With r²SCAN, we obtain for Li2AuO2 (space group I4/mmm, No. 139) a volume of 10.3 Å³/atom.